According to r²SCAN, Mg4In2N (I41/amd) has a lowest antisite pair formation energy of 1.78 eV. According to r²SCAN, chalcopyrite MgSiAs2 (I-42d) has a lowest antisite pair formation energy of 1.73 eV. According to r²SCAN, UFeAl (Amm2) has a lowest antisite pair formation energy of 0.91 eV. At the r²SCAN level, FeCo6 (R-3) (elements: metals) shows a lowest antisite pair formation energy of -0.05 eV. At the r2SCAN+rVV10 level, Sr3Sn4Sb (I4/mcm) shows a lowest antisite pair formation energy of 0.84 eV. According to r²SCAN, A15 Mo3Ge (Pm-3n) has a lowest antisite pair formation energy of 2.91 eV. According to r²SCAN, MnFeAs (P-62m) has a lowest antisite pair formation energy of 0.38 eV. According to r2SCAN+rVV10, TlEr3Te2 (Immm) has a lowest antisite pair formation energy of 0.57 eV. At the r²SCAN level, hexagonal Sc3In shows a lowest antisite pair formation energy of 1.67 eV. According to r²SCAN, CaSc2O4 (Pnma) has a lowest antisite pair formation energy of 1.70 eV. At the HSE level, Mg2SnSiP4 (I-4) shows a lowest antisite pair formation energy of 0.21 eV. According to r²SCAN, Co2TiGa (Fm-3m) has a lowest antisite pair formation energy of 1.89 eV.